First-principles data

bulk wurtzite Al0.86B0.14N, ordered alloy with zigzag chains of the rarer cation, stress-free by r2SCAN+rVV10 (remark: not checked against measurements) => edge a of its 28-atom cell 8.015 Å, edge b of its 28-atom cell 8.035 Å, edge c of its 28-atom cell 4.827 Å